Computed values

When the (0 0 1) surface plane of InSbTe3 in Pnma is calculated with r2SCAN+rVV10, the ionization potential is 5.10 eV.

When WInGdO6 in Pna21 is calculated with r2SCAN, the formation enthalpy is -2.66 eV atom⁻¹.

When orthorhombic HfSrO3 in Pnma is calculated with r2SCAN, the optical permittivity ε_opt is 4.08, the lowest optical phonon frequency at Γ is 88 cm-1, the wavenumber of the highest vibrational mode at the Brillouin zone center with TO–LO splitting is 814 cm-1 and the mean infrared-active phonon frequency is 169 cm-1.

We ran r2SCAN on Cu3SiS4 in I-42m and found that its magnetization M is 0.00 μ_B/atom.

We ran r2SCAN on BiNaTe2 in Fd-3m and found that its cell volume per atom is 32.8 Å³ per atom.

We ran r2SCAN on CuHg2GaS4 in I-4 and found that its calculated energy gap is 0.18 eV.

We ran HSE06 on Zn2GeCl3F3 in Pna21 and found that its magnetization M is 0.00 μ_B/atom.

We ran HSE06 on V2ZrCrO6 in R3 and found that its calculated smallest valence-to-conduction band separation at the same k-point is 1.39 eV.